Relaxed structures from a DFT study of the gas-phase oxidative addition Pt(acac)2 + CH3OH → PtH(CH3O)(acac)2; acac: acetylacetonate

They can include metastable forms and fragments. Learned potentials proposed many of the starting structures.

A free molecule (11 C, 18 H, 5 O and 1 Pt atoms, singlet), relaxed in ωB97X-D3(BJ):
35
pbc="F F F"
Pt 0.642 -0.426 -0.471
C 0.868 -0.323 3.819
H 0.45 -0.979 4.594
H 0.483 0.699 3.957
H 1.962 -0.278 3.924
C 0.528 -0.787 2.425
O 1.015 -0.063 1.502
C -0.267 -1.937 2.253
H -0.604 -2.438 3.16
C -0.665 -2.51 1.038
C -1.517 -3.753 1.043
H -1.006 -4.541 0.469
H -2.465 -3.534 0.529
H -1.725 -4.112 2.059
O -0.386 -2.096 -0.139
C 2.142 3.359 -1.62
H 2.603 3.013 -2.558
H 2.943 3.443 -0.87
H 1.68 4.341 -1.78
C 1.144 2.324 -1.163
O 1.699 1.194 -0.9
C -0.203 2.669 -1.066
H -0.456 3.691 -1.348
C -1.276 1.855 -0.619
C -2.664 2.449 -0.573
H -3.139 2.19 0.384
H -3.262 1.985 -1.374
H -2.665 3.538 -0.712
O -1.19 0.653 -0.25
C 0.701 -1.718 -3.03
H 1.805 -1.737 -3.12
H 0.378 -2.657 -2.54
H 0.277 -1.71 -4.05
O 0.231 -0.573 -2.37
H 1.937 -1.231 -0.606
